Computed values

Formula & Case & Functional & Remark & Result \\
\hline
isolated system of one neutral lithium atom and one neutral sodium atom & CM-frame energies, classical scattering off the repulsive wall of the lowest electronic state found & scalar-relativistic CCSD(T) & not checked against measurements & momentum-transport cross section for collisions at 100 eV 1.23 Å²; momentum-transport cross section for collisions at 300 eV 0.536 Å²; momentum-transport cross section for collisions at 1000 eV 0.167 Å²; momentum-transport cross section for collisions at 3000 eV 0.0506 Å² \\
an isolated pair of neutral Ca and La atoms & lowest electronic state found, relative to the separate atoms & scalar-relativistic PBE0 & not checked against measurements & interaction energy ΔE$_{int}$ at 1.2 Å 81.03 eV; interaction energy ΔE$_{int}$ at 1.3 Å 56.01 eV; interaction energy ΔE$_{int}$ at 1.4 Å 39.42 eV; interaction energy ΔE$_{int}$ at 1.5 Å 27.80 eV; interaction energy ΔE$_{int}$ at 1.6 Å 19.46 eV; interaction energy ΔE$_{int}$ at 1.8 Å 9.311 eV \\